rhombohedral Sc₄Co₂Cu (0001) (R3̄m) (14.1 Å thick film) was studied in HSE06, where its work function equals 2.85 eV.
tetragonal Cu₂InAlS₄ (I4̄2m) was studied in vdW-DF3-opt1 (remark: doubtful: it includes the strain energy of another functional's geometry), where its formation enthalpy equals -0.76 eV atom⁻¹.
Cl_S (site 3 of 3) in monoclinic Ti₂Pt₂S₃Se₅ (Pm) (16.7% Cl substitution) was studied in r2SCAN+SOC, where its mean density of states in a window of roughly ±0.4 eV centred on EF equals 0.365 states/eV per atom.
The (11-20) surface of KLi2As (R-3m) (11.0 Å film) was studied in HSE06, where its VBM depth below vacuum equals 3.96 eV.
A neutral Pt-on-Sb antisite in SrPt5Sb (P-1) (42-atom cell, from the pure elements) was studied in r2SCAN-L (remark: doubtful: it includes the strain energy of another functional's geometry), where its formation energy E_f equals 1.87 eV.
orthorhombic Ca₅Ag₂Al (Fmmm) was studied in r2SCAN, where its a-axis lattice constant equals 11.37 angstrom, its b-axis lattice constant equals 11.37 angstrom and its unit-cell edge length c equals 14.78 angstrom.
trigonal RuRhCoAl (112̄0) (P3m1) (8.2 Å thick film) was studied in HSE06 (remark: doubtful: it includes the strain energy of another functional's geometry), where its γ_surf equals 2.06 J/m2.
Vac_Cu (q = 0) (10-fold site) in tetragonal Ba₂Cu₃BiO₆ (P4/mmm) (48-atom supercell, elemental reference states) was studied in MACE-MPA-0 (machine-learned potential), where its formation energy E_f equals 1.12 eV.